formula; case; method; upward displacement of the Ir atom at 18.33 fs [angstrom]; upward displacement of the Ir atom at 34.98 fs [angstrom]; upward displacement of the Ir atom at 52.63 fs [angstrom]; upward displacement of the Ir atom at 71.57 fs [angstrom]; upward displacement of the Ir atom at 95.93 fs [angstrom]; upward displacement of the Ir atom at 123.13 fs [angstrom]
bare Ir(111); recoil ejection of Ir from the surface, kick 25° from the outward normal at a random open azimuth to the Ir atom, which has 9 Ir-Ir bonds to the surface and is outermost, 0.76 nm² cell at 0 K, one trajectory after a recoil of 12.25 eV; r²SCAN molecular dynamics; 0.57; 1.06; 1.55; 2.03; 2.55; 3.03